- rhombohedral ordered K0.8Na0.2At (11-20) surface (R-3m), slab thickness = 10.0 Å: HSE06 calculated bandgap 3.61 eV
- triclinic SrCaRu2Pb4O12 (P-1): HSE06 calculated bandgap 0.00 eV
- tetragonal SrPdZnGe2 (I-4m2): PBEsol calculated bandgap 0.00 eV
- cubic Ag3ZnIn8 (111) surface (Pm-3m), slab thickness = 3.8 Å: HSE06 calculated bandgap 0.00 eV
- rhombohedral CsRbO (11-20) surface (R3m), slab thickness = 4.1 Å: HSE06 calculated bandgap 1.47 eV
- Lu8C3N (R-3m): PBEsol calculated bandgap 0.00 eV
- tetragonal ZrCd (110) surface (P4/nmm), slab thickness = 6.5 Å: HSE06 calculated bandgap 0.00 eV
- orthorhombic CsTl4I5 (Immm): HSE06 calculated bandgap 3.23 eV
- rhombohedral KBiSTe (11-20) surface (R3m), slab thickness = 6.4 Å: SG4 calculated bandgap 1.08 eV
- cubic magnesium silicide (Mg2Si) (Fm-3m): evGW0@r2SCAN calculated bandgap 0.58 eV; vs experimental value: band gap = 0.77 eV (antifluorite, 0 K, indirect)
- cubic MnRh2Ga (Fm-3m): LDA calculated bandgap 0.00 eV
- Ag3Br4Cl (Cm): GFN1-xTB (tight binding) (remark: doubtful: it relaxed to a cell whose proportions differ from the given one's by over 8%) calculated bandgap 0.02 eV
- monoclinic InGa3N2As2 (010) surface (Cm), slab thickness = 5.4 Å: HSE06 calculated bandgap 1.00 eV
- Hf3AuCu2Zn3 (P-62m): HSE06 calculated bandgap 0.00 eV
- tetragonal V5Ir4Pt (P4/mmm): optB88-vdW calculated bandgap 0.00 eV
- trigonal ZrTi3C2S2 (P3m1): MS-B86bl calculated bandgap 0.00 eV